Calculations on NdPtSb (P63mc) with r²SCAN yield a B_0 of 96 GPa. Calculations on TiGe2O6 (Pbcn) with r²SCAN yield a B_0 of 252 GPa. Calculations on Ni2Pd5O12 (P2/m, monoclinic) with r2SCAN+U yield a B_0 of 86 GPa. Calculations on Sc5As4Se (Immm) with r2SCAN+rVV10 yield a B_0 of 94 GPa. Calculations on Magnéli phase V6O11 with r2SCAN+U yield a B_0 of 198 GPa. With r²SCAN, we obtain for TiCuGe (I4/mmm, tetragonal) a B_0 of 147 GPa. Calculations on VO2F (Cc, monoclinic) with r²SCAN yield a B_0 of 29 GPa. Calculations on YNi6Si6 (P4/nbm) with r²SCAN yield a B_0 of 164 GPa.